First-principles data

Within r2SCAN with the coupling to phonons, Zr3NiIr2Bi3 (Imm2, no. 44) is found to have a Sommerfeld constant γ from r2SCAN of 13.79 mJ/(mol K²).

LuIr2Si2 (P4/nmm, no. 129) was studied in r2SCAN with the coupling to phonons, where its Sommerfeld constant γ from r2SCAN equals 7.55 mJ/(mol K²).

Within r2SCAN with the coupling to phonons, LaTlPb2 (P4/mmm, no. 123) is found to have a Sommerfeld constant γ from r2SCAN of 4.91 mJ/(mol K²).

Pt2HgCd (P4/mmm, no. 123) was studied in r2SCAN with the coupling to phonons, where its Sommerfeld constant γ from r2SCAN equals 3.04 mJ/(mol K²).

Mg2IrH2 (Cmmm, no. 65) was studied in r2SCAN with the coupling to phonons, where its Sommerfeld constant γ from r2SCAN equals 1.84 mJ/(mol K²).

Within r2SCAN with the coupling to phonons, YMgSn (I4/mmm, no. 139) is found to have a Sommerfeld constant γ from r2SCAN of 3.05 mJ/(mol K²).

Within r2SCAN with the coupling to phonons, AgAu2 (I4/mmm, no. 139) is found to have a Sommerfeld constant γ from r2SCAN of 2.23 mJ/(mol K²).

Within r2SCAN with the coupling to phonons, LaIrSi2P (I4mm, no. 107) is found to have a Sommerfeld constant γ from r2SCAN of 5.16 mJ/(mol K²).

ThBiPo (P4/nmm, no. 129) was studied in r2SCAN with the coupling to phonons, where its Sommerfeld constant γ from r2SCAN equals 3.91 mJ/(mol K²).

Within r2SCAN with the coupling to phonons, YC4 (Cmcm, no. 63) is found to have a Sommerfeld constant γ from r2SCAN of 2.63 mJ/(mol K²).

CaLaBi (I4/mmm, no. 139) was studied in r2SCAN with the coupling to phonons, where its Sommerfeld constant γ from r2SCAN equals 4.42 mJ/(mol K²).

Within r2SCAN with the coupling to phonons, HfCuSi2 (P4/nmm, no. 129) is found to have a Sommerfeld constant γ from r2SCAN of 4.33 mJ/(mol K²).

Within r2SCAN with the coupling to phonons, Ac2RuZn (Amm2) is found to have a Sommerfeld constant γ from r2SCAN of 17.56 mJ/(mol K²).

Within r2SCAN with the coupling to phonons, LaRu2CP (Cmcm, no. 63) is found to have a Sommerfeld constant γ from r2SCAN of 4.89 mJ/(mol K²).

LaMgCd (P-6m2) was studied in r2SCAN with the coupling to phonons, where its Sommerfeld constant γ from r2SCAN equals 8.98 mJ/(mol K²).

BaNb4O5F (P4/mmm) was studied in r2SCAN with the coupling to phonons, where its Sommerfeld constant γ from r2SCAN equals 5.96 mJ/(mol K²).